DFT results

Compound & Case & Functional & Length of the newly formed F-Hf bond in the product [angstrom] & Length of the newly formed Ge-O bond in the product [angstrom] \\
\hline
bare monoclinic HfO2(-111) & ligand transfer O* + GeF4 → O-GeF3* + F*, which hands F to a top Hf atom (originally bonded to 6 O), 1.31 nm² cell & r²SCAN+rVV10 & 1.95 & 1.71 \\